| compound | space group | method | result |
|---|---|---|---|
| tantalum telluride Ta₃Te₂ | I4/mmm | r²SCAN+rVV10 | calculated band gap 0.0 eV |
| AcVO3 | I4/mcm | HSE06 | ΔEf -3.2 eV atom⁻¹ |